First-principles data

formula & space group & system & theory & remark & result \\
\hline
Ta$_{2}$N & P$\bar{3}$1m, No. 162 & - & HSE12 & - & atomic volume 13.2 A^3/atom \\
MgPtNiIn & F$\bar{4}$3m, No. 216 & under uniaxial strain of +2% in the [111] direction & r2SCAN & - & atomic volume 15.8 A^3/atom \\
V$_{7}$Ag & Im$\bar{3}$m, No. 229 & - & PBEsol+SOC & - & density of states N(E) averaged over approximately E$_{F}$ ± 0.2 eV 1.305 states/eV per atom \\
CeIr3B & Pm-3m & - & r2SCAN & - & net magnetic moment μ 0.05 Bohr magnetons per atom \\
KMgAsO$_{4}$ & I$\bar{4}$, No. 82 & - & SevenNet-0 (machine-learned potential) & - & Hill shear modulus 14.64 GPa; Young's modulus (Voigt–Reuss–Hill average) 38.98 GPa; elastic tensor component C$_{11}$ 68.62 GPa; elastic tensor component C$_{12}$ 22.65 GPa; elastic tensor component C$_{13}$ 29.62 GPa; elastic tensor component C$_{33}$ 48.46 GPa \\
YAlCu$_{2}$O$_{2}$Se$_{2}$ & P4mm, No. 99 & in the unit cell of YScCu$_{2}$O$_{2}$Se$_{2}$ & r2SCAN & - & average nearest-neighbour interatomic distance 2.232 angstrom; average nearest-neighbor distance at the 4-coordinate Al site 1.922 angstrom \\
Sr2IrZn & P21/m & - & PET-OMat-S (machine-learned potential) & - & formation enthalpy -0.30 eV per atom \\
Be5Fe & F-43m & +3% uniaxial strain along [001] & LDA & - & net magnetic moment μ 0.20 Bohr magnetons per atom \\
IrAlO$_{4}$ & I4$_{1}$md, No. 109 & - & r2SCAN & - & unit cell dimension a 6.271 angstrom; length of lattice vector c 5.979 angstrom; ρ 8.001 g/cm3; average nearest-neighbour interatomic distance 1.890 angstrom \\
BaCuSeF & P4/nmm, No. 129 & - & r2SCAN+D3(BJ) & - & harmonic average of the effective mass of holes over crystal directions 0.813 m0 \\
ZrVS$_{2}$Se$_{2}$ & P$\bar{3}$m1, No. 164 & (0001) biaxial strain, ε = -1% & rev-vdW-DF2 & - & spin polarization near the Fermi level 35.24 %; maximum spin magnetic moment on a single atom 1.014 μB; elastic strain energy 1.933 meV atom⁻¹; ⟨σ$_{∥}$⟩ (tension positive) -1.315 GPa \\
RbBaCl$_{3}$ & R$\bar{3}$, No. 148 & - & r2SCAN & - & CBM effective mass 0.48 m0 \\
Ti$_{2}$RhAl$_{5}$ & C2/m, No. 12 & - & PBEsol & - & wavenumber of the lowest-lying optical phonon at the Brillouin zone centre (negative if imaginary) -61.86 1/cm \\
Sc3YSe3S3 & R3 & - & r2SCAN & - & atomic volume 23.7 A^3/atom \\
In$_{2}$MnZnF$_{6}$ & Fm$\bar{3}$m, No. 225 & under uniaxial strain of -3% in the [110] direction & PBEsol+U & - & maximum spin magnetic moment on a single atom 4.229 μB; elastic strain energy 2.672 meV atom⁻¹; longitudinal stress in uniaxial tension (+) or compression (−) -1.923 GPa \\
Ti$_{9}$Al$_{3}$C$_{2}$N & P$\bar{3}$m1, No. 164 & (10$\bar{1}$0) biaxial strain, ε = -2.4% & PBEsol & - & calculated band gap 0.00 eV \\
TiRuAl$_{2}$ & F$\bar{4}$3m, No. 216 & (111) biaxial strain, ε = +1.5% & MVS & - & harmonic average of the effective mass of holes over crystal directions 0.612 m0 \\
LaAuCuGa$_{2}$ & P4/nmm, No. 129 & (001) biaxial strain, ε = +1% & PBEsol & doubtful & elastic strain energy 1.626 meV atom⁻¹ \\
Gd$_{2}$CN$_{2}$O$_{2}$ & P$\bar{3}$m1, No. 164 & +1.5% (0001) biaxial strain, out-of-plane dimension fixed & PBEsol & - & harmonic average of the effective mass of holes over crystal directions 2.682 m0; maximum spin magnetic moment on a single atom 6.859 μB; elastic strain energy 5.179 meV atom⁻¹; ⟨σ$_{∥}$⟩ (tension positive) 3.748 GPa \\
HfMnGaC & P$\bar{6}$m2, No. 187 & ferromagnetic order & LDA & doubtful & atomic volume 12.8 A^3/atom \\
MoCo$_{4}$Pt & F$\bar{4}$3m, No. 216 & (001) biaxial strain, ε = +3% & r2SCAN & doubtful & density of states N(E) averaged over approximately E$_{F}$ ± 0.2 eV 1.046 states/eV per atom; spin polarization near the Fermi level -44.56 %; maximum spin magnetic moment on a single atom 1.933 μB; m$_{L}$ (most magnetic element) 0.067 μB; elastic strain energy 20.84 meV atom⁻¹; ⟨σ$_{∥}$⟩ (tension positive) 9.262 GPa \\
Au$_{2}$HfSSe$_{2}$ & C2/m, No. 12 & - & PBEsol & doubtful: the gap is so narrow that the bands may be inverted & CBM effective mass 0.26 m0 \\
monoclinic ordered AgGaSe$_{0.25}$S$_{0.25}$Te$_{1.5}$ & Pm & - & LDA & - & density of states N(E) averaged over approximately E$_{F}$ ± 0.4 eV 0.440 states/eV per atom \\
MgTaRuIr & F-43m & - & r2SCAN & - & formation enthalpy -0.65 eV per atom \\